Computed values

| compound | space group | case | functional | remark | result |
|---|---|---|---|---|---|
| SnSiGe2 | Pmc21 | neutral Ge-on-Si antisite, 32-atom cell, from the pure elements | DFT-r2SCAN | - | energy of formation -0.03 eV |
| Al2SiS | I-42d | (110) surface, 11.7 Å film | DFT-r2SCAN | - | ionization potential (IP) 5.31 eV |
| VSnS4(001) surface | P2_1/c | 6.2 Å slab | DFT-r2SCAN | - | conduction band minimum below the vacuum level 4.71 eV |
| PbGe2F6(010) surface | C2/m | 6.9 Å slab | DFT-PBEsol | doubtful: the cells may differ in a second way, such as a distortion that only some of them made, so their differences needn't come from the stated change | ionization potential (IP) 6.86 eV |
| Nb3W2Mo | P4mm | - | DFT-PBEsol | - | lowest zone-centre optic mode frequency (negative when imaginary) 82.86 cm⁻¹ |
| Cs4Bi2O5 | Cm | - | DFT-r2SCAN | doubtful: two programs disagree under PBEsol | effective mass of electrons 1.26 m_0 |
| ScTaGa(100) surface | P4/nmm | 9.7 Å slab | DFT-HSE06 | doubtful: it includes the strain energy of another functional's geometry | surface energy σ 2.11 J m⁻² |
| Nb4GeSe8 | P-1 | neutral Nb vacancy (site 1 of 2), 26-atom cell | r²SCAN+rVV10 | - | average outward movement of the atoms coordinating the defect site 0.063 Å; maximum displacement of a host atom from its unrelaxed position 0.713 Å |
| BaPtZn | P6_3/mmc | neutral missing barium atom (VBa) (site 2 of 2), 36-atom simulation cell | DFT-r2SCAN | - | mean density of states in a window of roughly ±0.4 eV centred on E_F 0.330 states/eV per atom |
| ordered PtS1.5Se0.25Te0.25 | P3m1 | - | BEEF-vdW | - | mean density of states in a window of roughly ±0.4 eV centred on E_F 0.213 states/eV per atom |
| NaLuPo2 | R-3m | - | DFT-r2SCAN | - | calculated lowest direct band-gap energy E_dir 2.077 eV |
| K2TlBr3(010) surface | Immm | 6.5 Å slab | PET-OMat-S (machine-learned potential) | - | surface energy σ 0.08 J m⁻² |
| LaYAgAl | F-43m | neutral missing lanthanum atom (VLa), 32-atom simulation cell | DFT-r2SCAN | doubtful: the cell's symmetry or starting geometry may have kept it from a lower structure | average outward movement of the atoms coordinating the defect site -0.772 Å; maximum displacement of a host atom from its unrelaxed position 1.248 Å |
| tungsten difluoride dioxide (WO2F2) | - | niobium-for-tungsten substitution (NbW) in a sheet, 25% Nb doping | DFT-PBEsol | - | E_vac − E_F 8.67 eV |
| Pd3Al | I4/mcm | neutral missing aluminum atom (VAl), 32-atom simulation cell | DFT-r2SCAN | - | average outward movement of the atoms coordinating the defect site -0.018 Å; maximum displacement of a host atom from its unrelaxed position 0.085 Å |
| V5Mn6Ge | Cmmm | (010) surface, 12.0 Å film | DFT-r2SCAN | doubtful | mean density of states in a window of roughly ±0.2 eV centred on E_F 0.543 states/eV per atom; spin polarization around the Fermi energy -1.58 %; max. atomic spin moment m_s 3.559 Bohr magnetons |
| Ga4N3P | I-42m | neutral P vacancy, 32-atom cell | DFT-HSE06 | - | calculated widest band gap in the vicinity of the Fermi level 1.667 eV; calculated HOMO-LUMO gap 0.000 eV |
| K2CoF6 | Fm-3m | - | rSCAN | doubtful: it includes the strain energy of another functional's geometry | E_form -2.47 eV per atom |
| Co3PtNi2(100) surface | C2/m | 11.4 Å slab | DFT-HSE06 | - | E_vac − E_F 4.08 eV |
| TaW3Mo3N7 | Cm | - | DFT-HSE06 | - | mean density of states in a window of roughly ±0.4 eV centred on E_F 0.386 states/eV per atom |
| Pt5GaP | P4/mmm | silver-for-gallium substitution (AgGa), 1 in every 4 substituted | PET-OMat-S (machine-learned potential) | - | substitutional energy 1.67 eV |
| AgGa2Se4 | I-4 | aluminum-for-gallium substitution (AlGa) (site 1 of 2), 1 in every 10 substituted | DFT-HSE06 | doubtful: it relaxed to a cell whose proportions differ from the given one's by over 8% | mean density of states in a window of roughly ±0.4 eV centred on E_F 0.498 states/eV per atom |
| ordered ZrSnS0.5Se3.5 | P3m1 | - | rev-vdW-DF2 | - | bulk modulus B 33 GPa |
| CuBiSF2(110) surface | Cmcm | 7.3 Å slab | HISS+SOC | - | calculated E_gap 3.66 eV |
| Ti10Sn7 | P-31m | Zr substituting for Ti (14-fold site), 1 in 20 | DFT-r2SCAN | - | mean density of states in a window of roughly ±0.4 eV centred on E_F 0.818 states/eV per atom |
| IrPd3As8 | R-3 | antimony-for-arsenic substitution (SbAs) (next to 1 As and 3 Pd), 1 in every 16 substituted | DFT-HSE06 | - | mean density of states in a window of roughly ±0.4 eV centred on E_F 0.259 states/eV per atom |
| Sc3Te2Se2 | C2/m | (110) surface, 7.4 Å film | DFT-PBEsol | - | surface energy σ 0.71 J m⁻² |
| HgCoC4N4Se4 | P1 | S substituting for N, 1 in 8 | HLE16 | - | net magnetic moment of the simulation cell (spin only) 5 Bohr magnetons; max. atomic spin moment m_s 2.559 Bohr magnetons |
| Ba2SrFe2PbO9 | P-3m1 | - | BLYP | - | magnetic moment per atom 0.52 μB/atom |
| AgBO2 | C2/c | - | DFT-HSE06 | - | cell volume per atom 12.6 Å^3/atom |
| TaMoN | P4/nmm | tin-for-tantalum substitution (SnTa), 1 in every 8 substituted | TASK | - | mean density of states in a window of roughly ±0.4 eV centred on E_F 0.268 states/eV per atom |
| BaIn2O4 | P21/m | - | rSCAN | - | E_form -2.20 eV per atom |